Simulation summary

| compound | symmetry | case | theory | remark | formation energy E_f [eV] |
|---|---|---|---|---|---|
| KLaO6Ti2 | No. 123 | neutral missing Ti atom, supercell size: 40 atoms, reference: pure elements | vdW-DF | doubtful: it includes the strain energy of another functional's geometry | 14.73 |